DFT results

Pb₂SO, 2D slab | SevenNet-l3i5 (machine-learned potential) (remark: doubtful: the cell and its end members may not have kept one structure) | energy of mixing from PbO and PbS as such sheets: 262.0 meV/atom
Pb₄S₃O, 2D slab | PBE (remark: doubtful: the cell and its end members may not have kept one structure) | energy of mixing from PbO and PbS as such sheets: 96.56 meV/atom